Calculated properties

Crystal & Space group & System & Theory & Result \\
\hline
LaCuCd & P$\bar{6}$2m, no. 189 & (10$\bar{1}$0) slab & PBEsol & surface energy 1.11 J/m2 \\
YZrB4 & P6/mmm & - & PBEsol & phonon-limited resistivity at 300 K 8.4 μΩ cm \\